{"formula": "gaseous SiCl(NMe2)⁺", "case": "doublet, cation of: chloro(dimethylamido)silicon", "xc": "ωB97X-D3(BJ)", "Si-Cl distance [Å]": 1.978, "Si-N distance [Å]": 1.640, "Cl-Si-N angle [degrees]": 122}
{"formula": "first TS along the Si-N cleavage path for attack of H₃PO₄ on the silicon nitride model cluster Si(OH)₃-NH₂ (solvent: water)", "case": "1 further explicit water, etchant at 1 mol/L, associative path; at this point: Si-O forms", "xc": "ωB97M-V/SMD//B3LYP-D4", "Si-N Wiberg bond order (bond to the leaving group)": 0.54, "intrinsic atomic orbital charge on the central Si [e]": 1.92, "intrinsic atomic orbital charge on the leaving N [e]": -0.78, "Si-O Wiberg bond order (forming bond)": 0.09}
{"formula": "thermal ALD of Ru on Ru(0001) from Ru(cymene)(chd), then NH3", "case": "doses: 10 Pa for 2 s then 100 Pa for 10 s, with 5 s purges, chd: 1,3-cyclohexadiene, cymene: p-cymene", "xc": "a mean-field microkinetic model on rev-vdW-DF2 (worse than guessing on published processes)", "remark": "this model missed its lab check; the model has no sink for the precursor's carbon, so any that stays limits growth; no growth of Ru, with solid C favoured; that may be false, as this functional puts deposition too far uphill", "net Ru growth per cycle (100 °C) [atoms/nm²]": 0.00, "net Ru growth per cycle (200 °C) [atoms/nm²]": 0.00, "net Ru growth per cycle (300 °C) [atoms/nm²]": 0.00}
{"formula": "m-ZrO₂(1̄11) fluorinated to 18.0 F per nm²", "case": "top Zr atom (originally bonded to already come out onto the surface, 6.4 Å from its site, and has 6 F) carrying 3 Cl (the surface has 3 F fewer), on a reconstructed surface, cell area 1.33 nm²", "xc": "r²SCAN+rVV10", "remark": "the surface has many rebuilt forms, and lower ones may exist; the surface is metastable, as it has a lower form", "Bader charge of the Zr atom [e]": 2.55, "total Bader charge of the ligands [e]": -1.76, "outward displacement of the Zr atom [Å]": 0.01, "length of the Zr atom's shortest bond to the surface [Å]": 2.20, "number of the Zr atom's remaining bonds to the surface": 3}
{"formula": "MoO₂Cl₂(g) + 3 CH₃CH(CH₃)OH(g) → Mo(s) + 3 CH₃C(CH₃)O(g) + 2 HCl(g) + 2 H₂O(g)", "xc": "RPBE//rev-vdW-DF2", "remark": "this method missed its lab check, putting depositions too far uphill", "electronic reaction energy [eV]": 2.51, "reaction free energy with each gas at 1 bar (200 °C) [eV]": -0.10, "reaction free energy with each gas at 1 bar (300 °C) [eV]": -0.57, "reaction free energy with each gas at 1 bar (400 °C) [eV]": -1.04}
{"formula": "metal-ferroelectric-metal stack of (001)-oriented P4mm PbTiO₃ and Pd(001) electrodes at zero bias", "case": "16 cation planes thick, ending in TiO2 below and PbO above, fcc Pd strained to fit the film, abrupt single-domain model, polarized toward the top interface", "xc": "TASK on r²SCAN+rVV10 geometries", "remark": "not checked against measurements", "out-of-plane electric field in the film (negative if it opposes the polarization) [MV/cm]": -2.0}
{"formula": "Al_3 cluster adsorbed on a freestanding MoS₂ monolayer with a top-side S vacancy concentration of 1/16", "case": "unreacted adsorbed state", "xc": "r²SCAN+rVV10", "remark": "this method missed its lab check; only one of the forms has an atom in the vacancy; a much lower form may have been missed; the flat form isn't level", "energy of the heaped or upright form less the flat-lying form [eV]": 2.49}
{"formula": "reaction Rh(EtCp)(cod)(g) + 15 NH3(g) → Rh(s) + 15 HCN(g) + 51/2 H2(g)", "case": "cod: 1,5-cyclooctadiene", "xc": "ωB97M-V with measured sublimation enthalpies", "remark": "this method missed its lab check", "reaction enthalpy at 298 K [eV]": 27.80}